DFT results

Formula & Case & Functional & Remark & log10 of the net rate per site in s⁻¹ at 150 °C, ignoring competing reactions & log10 of the net rate per site in s⁻¹ at 250 °C, ignoring competing reactions & log10 of the net rate per site in s⁻¹ at 350 °C, ignoring competing reactions \\
\hline
a-SiO$_2$ with a surface OH coverage of 4.1 per nm² & reaction [C2H3O2]* + HfCp2Cl2 → Cl* + [C2H3O2]Hf(C5H5)2Cl (HfCp2Cl2 = dichlorobis(cyclopentadienyl)hafnium) at a full inhibitor layer of acetic acid (bound by AcOH + OH* → C2H3O2* + H2O; 3.4 per nm²), 10 Pa gas pressure, 1.45 nm² cell & transition-state theory on r²SCAN+rVV10 & not checked against measurements; a spectator ligand has slipped on or left its metal; from a constrained structure, not a true saddle; one patch of a glass that a learned potential made; the slab has a lower form; with estimated vibrations & -19.5 & -16.4 & -14.3 \\